Computed values

revTPSS predicts that Cs3Bi (P63/mmc) (remark: doubtful: it includes the strain energy of another functional's geometry) has a formation energy of -0.3 eV/atom.
PBE predicts that Co2 Li1 Nd2 (No. 127) has a formation energy of 0.0 eV/atom.
PBE predicts that Pb2SbPO6 (Pmm2) has a formation energy of -1.3 eV/atom.
PBEsol predicts that Nb1 P2 Ta1 (No. 25) has a formation energy of -1.1 eV/atom.